First-principles data

An O atom (in AlCl3HHfO2; bonded to Al and Hf) of the adsorbed product of the step Al-O-H* + HfCl4 → Al-O-HfCl3* + HCl (earlier: AlMe3 monomer binds at O-H and loses Me as CH4, then H2O replaces the grafted group's Me with OH, releasing CH4 (twice)) on α-cristobalite SiO2(101) surface with 4.9 single silanol groups per nm² (at a coverage of 0.61/nm²) was studied in r2SCAN ΔSCF on r2SCAN+rVV10 geometries (remark: not checked against measurements; the product may have lower forms), where its O 1s binding energy shift relative to O bonded to 2 H in gas-phase H2O equals -3.33 eV, its initial-state term of ΔEB(O 1s) relative to O attached to 2 H in H2O gas equals -0.07 eV and its screening contribution to the O 1s binding energy shift with respect to O bound to 2 H atoms in gaseous H2O equals -3.26 eV.
An In atom (bonded to 5 O; 3.49 Å from the defect) at an O vacancy holding two H (charge +2; as one H on metal and a hydroxyl; the missing O was bonded to 2 Ga and 1 Zn; nearest metals Ga at 1.9 Å, Ga at 1.9 Å, Zn at 2.6 Å, In at 3.6 Å and Ga at 3.8 Å) in amorphous InGaZnO4 of low density (5.24 g/cm³) was studied in LAK on r2SCAN geometries (remark: such values missed their lab check, which had only other elements; a learned potential made the glass), where its ¹¹⁵In quadrupolar coupling constant C_Q equals -245 MHz.
Within RPBE, substitutional Hf (HfRu) in hexagonal close-packed ruthenium (remark: the same calculation in PBEsol missed its lab check) is found to have a defect relaxation volume of 6.7 Å³, a slope of the defect formation energy versus biaxial strain in the (001) plane (tensile positive) of -144 meV/% and a formation energy change per unit tensile strain under [100] uniaxial stress of -54 meV/%.
Within r2SCAN+rVV10, the etch step *ReF2 + *F → ReF3(g) (the Re is an adatom, and takes F from the terrace) on Re(0001) with 3.8 F per nm² on its terrace (1.05 nm² cell) (remark: not checked against measurements; a structure isn't fully relaxed; the open-shell product is less sure) is found to have a ΔE_des of the gaseous product of 5.03 eV.